Simulation summary

compound	space group	system	functional	E$_{form}$ [eV]
trigonal Cd$_{6}$Zn$_{2}$SSe$_{7}$	P3m1	neutral S$_{\mathrm{Se}}$ (site 1 of 7), relative to the pure elements, supercell of 48 atoms	DFT-HSE06	0.1